{"formula": "m-ZrO₂", "case": "Fe(Zr) center, net spin 5 μB at charge -1 and 4 μB at charge -2", "xc": "HSE06 + one-dimensional multiphonon theory", "remark": "the carrier changes its orbital on the way; from an extrapolated curve; such values missed their lab check badly, and real capture can be far faster", "direct non-radiative multiphonon capture cross-section for electrons at 300 K, defect initially in charge state -1 [cm²]": 2.5e-20, "direct non-radiative multiphonon capture cross-section for electrons at 150 K, defect initially in charge state -1 [cm²]": 3.9e-21, "direct non-radiative multiphonon capture cross-section for electrons at 450 K, defect initially in charge state -1 [cm²]": 8.7e-20, "nonradiative electron capture coefficient at 300 K, direct multiphonon emission, for a center initially in charge state -1 [cm³/s]": 1.7e-13, "Eσ for electron capture near 300 K, initial charge state q = -1 [eV]": 0.08}
{"formula": "the gas-phase silylation GeH4 + SiHCl3 → GeH3SiCl3 + H2", "xc": "ωB97X-D3(BJ)", "bond length r(Ge–H) (reactant 1, reacting bond) [angstrom]": 1.53, "Ge–H Mayer bond order in the first reactant (reacting bond)": 0.96, "Hirshfeld atomic charge on germanium in reactant 1 [e]": 0.24, "H–Si interatomic distance for the bond undergoing reaction in the second reactant [angstrom]": 1.47, "MBO of the reacting H–Si bond in reactant 2": 0.94}
{"formula": "hydroxylated α-Al₂O₃(0001) (15.3 bridging OH/nm²)", "case": "Ni atom (in C5H5Ni; bonded to 5 C, and to 3 O of the surface) of the adsorbed product of the step O-H* + NiCp2 → O-Ni(C5H5)* + CpH, coverage 0.73 per nm²", "xc": "PBEsol ΔSCF on r²SCAN+rVV10 geometries", "remark": "not checked against measurements; the product may have lower forms; about the mean of a spin-split line; functionals disagree widely; less sure for a transition metal in a compound", "Ni 2p3/2 XPS peak shift in binding energy, referenced to Ni with 4 bonded C neighbours in Ni(CO)₄ vapour [eV]": -4.28}
{"formula": "hydroxylated wurtzite ZnO(0001), with 5.6 bridging OH per nm²", "case": "surface O atom (bonded to H and 2 Zn; accepting an H bond from O; 0.2 Å above the adsorbate-free surface's top heavy atom; one of 2 alike) beside reacted AlCl3 (split into AlCl2 (on O and Zn) and Cl (on Zn)), coverage 0.92 per nm²", "xc": "r²SCAN+rVV10", "remark": "the slab has an unscreened polarization field; other products may be lower", "d_O-H [angstrom]": 0.96, "shortest O–Zn bond length [angstrom]": 2.04, "longest O–Zn bond length [angstrom]": 2.11, "H···acceptor distance of the hydrogen bond accepted from O [angstrom]": 1.77}
{"formula": "β-Ga₂O₃ (C2/m) with substitutional Re_Ga at a concentration of 3.2×10²¹ cm⁻³ (8.33% of Ga sites)", "case": "periodic array of neutral dopants, site beside 6 O, at the undoped r2SCAN lattice, no spin-orbit coupling", "xc": "HSE06 on r²SCAN geometries", "remark": "not checked against measurements", "calculated mean energy of the minority-spin Re d level in the gap (above the valence band edge) [eV]": 4.04, "calculated bottom of the minority-spin Re d level in the gap (above the valence band edge) [eV]": 3.84, "calculated top of the minority-spin Re d level in the gap (above the valence band edge) [eV]": 4.11, "filling of the minority-spin Re d level in the gap [%]": 100, "share on Re of the minority-spin Re d level in the gap [%]": 83}
{"formula": "bilayer of BiTeBr (Br-Bi-Te from the bottom) on BiTeBr (Te-Bi-Br from the bottom) with its upper layer shifted 7/12 of the cell's long diagonal from AbC CaB stacking", "case": "sites lettered from the bottom, anions in capitals, AbC AbC is at 1/3", "xc": "r²SCAN+rVV10", "remark": "not checked against measurements", "stacking energy relative to AbC AbC [meV per unit cell]": 9.90, "distance from the top atomic plane of the lower layer to the bottom atomic plane of the upper layer [angstrom]": 3.078}
{"formula": "rutile GeO₂", "case": "K(Ge) center", "xc": "HSE06", "remark": "a charge may not be stable; the host's gap may be too narrow", "double acceptor level (−/2−) above Ev [eV]": 1.53, "double acceptor level (−/2−) below Ec [eV]": 2.25, "triple acceptor level (2−/3−) above Ev [eV]": 1.76, "triple acceptor level (2−/3−) below Ec [eV]": 2.01}
{"formula": "4H-SiC", "sg": "P6₃mc", "case": "S(C)–S(C) complex, 4H polytype, charge +1, spin 1/2, on the hexagonal site of C and the quasi-cubic site of C, about Cs symmetry, nucleus: Si with 4 C at 1.88 to 1.89 Å, 2.73 Å from the atom with the most spin, mean of 2 alike", "xc": "HSE06", "spin density integrated over the atom's Voronoi cell [electrons]": 0.054, "Ns↑ − Ns↓ in the atom's PAW sphere [electrons]": 0.003, "PAW-sphere p spin population of the atom [electrons]": 0.004, "d-projected spin magnetization within the atom's PAW sphere [electrons]": 0.011}